First-principles data

At the DFT-r2SCAN level, Cl diffusion along the Σ5 (001) twist grain boundary in fcc Rh (remark: this method missed its lab check; may depend on the cell's width) shows a segregation energy from its most stable site in bulk Rh (negative if bound) of -1.52 eV.